We ran r2SCAN on Ga2AlN3 (space group C2221) and found that its a-axis length is 4.452 angstrom, its lattice parameter b is 13.36 angstrom, its c-axis length is 4.457 angstrom, its crystallographic density D_x is 5.221 g/cc, its avg. NN distance r_NN is 1.908 angstrom and its minimum interatomic distance is 1.888 angstrom.
When FeCsF4 (space group P4/nmm) is calculated with PBEsol+SOC (remark: not the ground state), the maximum site-projected spin moment is 4.174 μB and the largest orbital moment magnitude on any atom is 0.012 μB.
When Ga2Al3NP4 (space group P1) is calculated with GFN1-xTB (tight binding), the isotropic shear modulus μ (Hill approximation) is 39.65 GPa, the Young's modulus (Voigt–Reuss–Hill average) is 100.6 GPa, the highest zone-center phonon frequency of the computed cell is 431.0 cm-1, the ΔH_mix relative to Al5NP4 (I-4) and Ga5NP4 (I-4) is -60.15 meV per atom, the ν_VRH is 0.269 and the Vickers hardness (empirical model) is 5.987 GPa.
We ran HSE06 on Na3Sr3AsSb2 (space group P-62m) and found that its volume per atom is 30 Å3/atom.